## WMoSe2Te2 in P-6m2, P substituting for Se, 1 in 8
DFT-LDA results
remark: doubtful: it includes the strain energy of another functional's geometry
substitutional energy: 0.97 eV

## CuSe in P4/nmm, sheet, 1 layer
r²SCAN+D3(BJ) results
DOS within ~0.2 eV of EF: 0.634 states/eV per atom

## (10-11)-oriented corundum-type In2O3 surface in R-3c, 9.2 Å thick
SevenNet-0 (machine-learned potential) results
specific surface energy: 1.25 J/m2

## α-AgGaO2 in R-3m, (11-20) surface, 4.5 Å film
HSE06@PBE results
calculated min. direct gap: 2.107 eV
experimental value: bulk AgGaO2 (β, Pna21): band gap 2.1 eV